Formula, Case, Theory, Remark, Result
twin boundary on the (30-35) plane of WC-type TaN, -, r2SCAN + Landauer transport, "this method missed its lab check on pure metals' clean boundaries; a lower structure may exist; sensitive to the cell, as the crystal has few channels; may not be converged", specific resistance 117 fΩ m²; mean electron reflection probability 76.3 %; Landauer conductance per area 0.006545 ×10¹⁵ S/m²
isolated system of one neutral selenium atom and one neutral rhodium atom, "lowest-energy state found, separate α and β spatial orbitals", scalar-relativistic r2SCAN, -, expectation value of S² (0.3 Å apart) 1.77; expectation value of S² (0.35 Å apart) 0.75; expectation value of S² (0.4 Å apart) 0.75; expectation value of S² (0.45 Å apart) 0.76; expectation value of S² (0.5 Å apart) 0.76; expectation value of S² (0.6 Å apart) 0.76